Computed values

[PET-OMat-S (machine-learned potential)] LiNi4Au2Cd in Pmmm: formation energy = 0.1 eV/atom